DFT results

monoclinic SrMg5Ni2 [C2/m, No. 12] by r2SCAN → lattice parameter along the a axis 9.034 Å, unit-cell edge length c 4.232 Å, volumetric mass density 3.140 g/cm³, average nearest-neighbor distance ⟨dNN⟩ 2.698 Å, average distance between Sr and its 20 nearest neighbours 3.713 Å
SnSb2Te4 [R-3m], I substituting for Te (3-fold site), 1 in 16 by PET-OMAD-S (machine-learned potential) (remark: doubtful: it includes the strain energy of another functional's geometry) → ΔE_sub -0.1 eV